Simulation summary

Task: estimate the PBEsol ΔSCF on r2SCAN+rVV10 geometries result for a Co atom (bonded to 7 C, and to Zr of the surface) of intact adsorbed CoCp(CO)2 on bare monoclinic ZrO2(-111) (coverage 0.75 per nm²) (remark: its lab check passed, but had no case like this; its calibration, in a metal, may not carry over; less sure, as electrons probably drifted into a level that the hole pulls down; less sure for a transition metal in a compound).
Answer: BE(Co 2p3/2) relative to E_vac of the surface prior to adsorption (single-line experimental calibration) 785.06 eV

Task: estimate the PBEsol ΔSCF on r2SCAN+rVV10 geometries result for a surface Co atom (bonded to 9 Co, and to Cl of the adsorbate; level with the adsorbate-free surface's top heavy atom; one of 8 alike) beside reacted InCl3 (split into In (on Co) and 3 × Cl (on Co)) on bare Co(0001) surface (θ = 1.19 nm⁻²) (remark: its lab check passed, but had no case like this; its calibration, in a metal, may not carry over; other products may be lower; about the mean of a spin-split line).
Answer: Co 2p3/2 BE (vs. EF, one-point calibration to experiment) 778.13 eV